{"compound": "SnSrGeO₅", "space_group": "No. 15", "system": "(130) surface, 2 O termination above O, from the bulk band edges", "method": "HSE06", "valence band maximum below the vacuum level [eV]": 8.25}
{"compound": "C30H28CuN8O6S2", "space_group": "P-1", "system": "(1-11) surface, ending in H (out of C2H2) over H (out of CH), O, half a plane of C4H6, H, C (out of CH), H, H2N, C2H (out of C2H2) and C, from the bulk band edges", "method": "HSE06", "valence band maximum below the vacuum level [eV]": 6.35}
{"compound": "ThO₂", "space_group": "No. 225", "system": "(331) surface, O termination above Th, from the bulk band edges", "method": "HSE06", "valence band maximum below the vacuum level [eV]": 6.17}
{"compound": "CuBaSi₂P₃", "space_group": "No. 11", "system": "(001) surface, Ba termination above 2 P, from the bulk band edges", "method": "HSE06", "valence band maximum below the vacuum level [eV]": 2.19}
{"compound": "NiLaSb", "space_group": "No. 216", "system": "(111) surface, Sb termination above Ni, from the bulk band edges", "method": "HSE06", "valence band maximum below the vacuum level [eV]": 5.37}
{"compound": "BaPO3F", "space_group": "P21/c", "system": "(100) surface, ending in Ba over O, from the bulk band edges", "method": "HSE06", "valence band maximum below the vacuum level [eV]": 6.72}
{"compound": "InGa7O12", "space_group": "P-1", "system": "(100) surface, ending in O over Ga, O and Ga, from the bulk band edges", "method": "HSE06", "valence band maximum below the vacuum level [eV]": 9.19}
{"compound": "ZnRb₂I₄", "space_group": "No. 11", "system": "(001) surface, Rb termination above I, from the bulk band edges", "method": "r²SCAN+rVV10", "valence band maximum below the vacuum level [eV]": 3.57}
{"compound": "Cu₂Mg₂Sr₃As₄", "space_group": "No. 164", "system": "(0001) surface, Mg termination above As, from the bulk band edges", "method": "r2SCAN", "valence band maximum below the vacuum level [eV]": 2.79}
{"compound": "cubic MnKF₃", "system": "(110) surface, half a layer of F termination above KMnF, from the bulk band edges", "method": "r²SCAN+U", "valence band maximum below the vacuum level [eV]": 6.01}
{"compound": "MgCuO₂", "space_group": "No. 67", "system": "(221) surface, half a layer of O termination above half a layer of Cu, half a layer of O and Mg₂O₂, from the bulk band edges", "method": "r2SCAN", "valence band maximum below the vacuum level [eV]": 4.89}
{"compound": "HgCu₂SiSe₃S", "space_group": "No. 8", "system": "(111̄) surface, half a layer of Hg termination above S, from the bulk band edges", "method": "r2SCAN", "valence band maximum below the vacuum level [eV]": 4.90}